Crystal, Symmetry, Method, Result
double perovskite Ba2MnMoO6, Fm-3m, r²SCAN+U, density 6.28 g/cm³
Fe₂HfN₂ (iron hafnium nitride), P3̄m1, r2SCAN, formation energy -0.7 eV per atom